Simulation summary

Within r2SCAN+rVV10, a freestanding (111)-oriented Hf0.5Zr0.5O2 thin film 4 cation layers thick, cut from the ferroelectric orthorhombic Pca2_1 phase (c-axis polarization, alternating hafnium and zirconium planes, uptake of 4 H2O per face, negative face gaining 1 H⁺ from the positive face, both per 45 Å² cell) (remark: not checked against measurements) is found to have a γ_surf (mean of both faces, relative to the crystal and free H2O at 0 K) of -0.3 J m-2, a total energy referenced to the bulk monoclinic (P21/c) crystal and isolated H2O molecules at T = 0 K of -67.6 meV per cation, an energy of the uncleaved crystal above the bulk monoclinic phase (space group P21/c) of 38.7 meV per cation and a cumulative H2O adsorption energy per cell on the initially bare film (negative if energetically favoured) of -10.935 eV.
the (112) tetragonal tungsten silicide surface (I4/mmm) (outer planes as cut: Si/Si/W/Si at depths of 0.0/0.7/1.3/2.0 Å, axes: 3.2 × 3.2 × 7.9 Å) was studied in rev-vdW-DF2 (remark: not checked against measurements), where its γ_surf (at mid-range chemical potentials) equals 2.2 J m-2, its γ_surf (Si-poor limit) equals 2.4 J m-2 and its γ_surf (Si-rich limit) equals 2.0 J m-2.
a free-standing α-Ga2O3(0001) thin film (corundum, R-3c, 8 cation layers) (indexed with a = 5.0 Å, b = 5.0 Å, c = 13.4 Å, no adsorbates) was studied in r2SCAN+rVV10 (remark: not checked against measurements), where its γ_surf (mean of both faces) equals 1.5 J m-2, its energy relative to the bulk β (C2/m) phase equals 251.6 meV per cation, its energy of the crystal that it was cut from relative to the bulk β (C2/m) phase equals -1.3 meV per cation and its magnitude of the vacuum-level step across the film equals 0.00 eV.
an isolated slab with 8 metal-atom layers built from bulk P21/c ZrO2 in the (110) orientation (with 3 adsorbed H2O per face in a 39 Å² surface unit cell) was studied in PBEsol on r2SCAN+rVV10 geometries (remark: the same calculation in r2SCAN+rVV10 missed its lab check), where its γ_surf (mean of both faces, relative to the crystal and free H2O at 0 K) equals -0.3 J m-2 and its mean H2O uptake energy per molecule, relative to the adsorbate-free film (negative if downhill) equals -1.378 eV.
a free-standing (010) film of 4 cation layers cut from polar orthorhombic (Pca21) HfO2 (polar axis c, with 2 × (O replaced by 2 F) on each face per 26 Å² cell) was studied in HSE06 on r2SCAN+rVV10 geometries (remark: not checked against measurements; it may have no barrier to the lower form; only metastable), where its γ_surf (mean of both faces, relative to the crystal and free HF and H2O at 0 K) equals -0.8 J m-2, its formation energy relative to bulk monoclinic P21/c and gas-phase HF and H2O at 0 K equals -274.3 meV per cation, its total-energy change per oxygen atom of the bare film replaced by 2 F, with uptake of HF and release of H2O (exothermic if negative) equals -2.264 eV, its magnitude of the vacuum-level step across the film equals 2.46 eV and its ionisation energy change ΔIE from the bare film (bulk band-edge reference, two-face average) equals 1.20 eV.
Within rev-vdW-DF2, the (110) tetragonal copper dialuminide surface (I4/mcm) (outer planes as cut: Al/Al2/Al/Cu2 at depths of 0.0/1.4/2.7/3.5 Å, axes: 6.0 × 6.0 × 4.9 Å) (remark: not checked against measurements) is found to have a γ_surf (at mid-range chemical potentials) of 1.4 J m-2, a γ_surf (Al-poor limit) of 1.4 J m-2 and a γ_surf (Al-rich limit) of 1.3 J m-2.
The (5 4 -1) surface of RuAl (Pm-3m) (unreconstructed, vicinal to (110)) was studied in LDA on rescaled PBEsol geometries (remark: not checked against measurements), where its γ_surf equals 2.8 J m-2.
Within rev-vdW-DF2, the (100) orthorhombic dinickel silicide surface (Pnma) (outer planes as cut: Si/Si/Ni/Ni at depths of 0.0/0.4/0.6/1.2 Å, axes: 5.0 × 3.7 × 7.0 Å) (remark: not checked against measurements) is found to have a γ_surf (at mid-range chemical potentials) of 2.2 J m-2, a γ_surf (Si-poor limit) of 2.5 J m-2 and a γ_surf (Si-rich limit) of 2.0 J m-2.
an unsupported w-ZnO(10-10) film (P6_3mc, 4 cation layers) (pristine surface) was studied in r2SCAN+rVV10 (remark: not checked against measurements), where its γ_surf (mean of both faces) equals 1.3 J m-2, its ΔE vs. bulk WZ (P63mc) equals 337.8 meV per cation and its magnitude of the vacuum-level step across the film equals 0.01 eV.
a free-standing (110) film of 4 cation layers cut from rutile (P42/mnm) TiO2 (2×1 cell, with 2 × (O replaced by NH) on each face per 38 Å² cell) was studied in one-shot HSE06 on r2SCAN+rVV10 orbitals and geometries (remark: not checked against measurements), where its γ_surf (mean of both faces, relative to the crystal and free NH3 and H2O at 0 K) equals 1.3 J m-2 and its reaction energy ΔE per replacement of O with NH on the pristine film, consuming NH3 and releasing H2O (negative if favourable) equals 0.991 eV.
the (210) cubic cobalt monosilicide surface (P213) (outer planes as cut: CoSi/CoSi/CoSi/Si at depths of 0.0/1.4/1.6/1.7 Å) was studied in rev-vdW-DF2 (remark: not checked against measurements), where its γ_surf equals 2.9 J m-2.
Within r2SCAN on r2SCAN+rVV10 geometries, an unsupported w-GaN(10-10) film (P6_3mc, 6 cation layers) (2×1 supercell, 2 NH3 adsorbed on each surface per 33 Å² cell) (remark: not checked against measurements) is found to have a γ_surf (mean of both faces, relative to the crystal and free NH3 at 0 K) of -0.1 J m-2, an energy relative to bulk wurtzite (P63mc) and isolated NH3 at 0 K of -9.4 meV per cation and a mean NH3 uptake energy per molecule, relative to the adsorbate-free film (negative if downhill) of -1.991 eV.
Within RPBE//rev-vdW-DF2, the (111) surface of NiSi (Pnma) (outer planes as cut: Ni/Si/Ni/Ni at depths of 0.0/0.2/1.0/1.2 Å, axes: 5.2 × 3.4 × 5.6 Å) (remark: not checked against measurements; the surface reconstructs far from this termination) is found to have a γ_surf (at mid-range chemical potentials) of 2.0 J m-2.
The (201) surface of PdAl (P213) (outer planes as cut: Al/Pd/Pd/Pd at depths of 0.0/0.2/0.4/0.8 Å) was studied in rev-vdW-DF2 (remark: not checked against measurements), where its γ_surf (at mid-range chemical potentials) equals 2.1 J m-2, its γ_surf (Al-poor limit) equals 1.9 J m-2 and its γ_surf (Al-rich limit) equals 2.2 J m-2.
Within LDA on rescaled PBEsol geometries, the (100) surface of Pb (Fm-3m) (unreconstructed) (remark: not checked against measurements) is found to have a γ_surf of 0.5 J m-2. In experiments on Pb (fcc, Fm-3m), the mean surface energy is 0.61 J/m² (best value, extrapolated to 0 K).